Calculated properties

Task: estimate the HSE06 result for an interstitial Be atom in GaN (gallium nitride) (minimum-energy configuration at every charge state) (remark: not checked against measurements).
Answer: minimum principal component of the elastic dipole tensor, charge state +2, Fermi level at the valence band maximum (positive for expansion) 8.4 eV, elastic dipole P_mid (intermediate eigenvalue, positive for outward expansion of the crystal), charge +2, E_F = VBM 8.4 eV and largest principal value of the elastic dipole tensor in charge state +2 with the Fermi level at the VBM (positive for lattice expansion) 9.6 eV

Task: estimate the HSE06 result for the complex formed by substitutional Al on the B site and a B monovacancy in cubic BN (most stable configuration on the diffusion path) (remark: a rival form or path lies close; not checked against measurements).
Answer: minimum principal component of the elastic dipole tensor, charge state -3, Fermi level at the valence band maximum (positive for expansion) 21.0 eV, elastic dipole P_mid (intermediate eigenvalue, positive for outward expansion of the crystal), charge -3, E_F = VBM 32.0 eV and largest principal value of the elastic dipole tensor in charge state -3 with the Fermi level at the VBM (positive for lattice expansion) 36.4 eV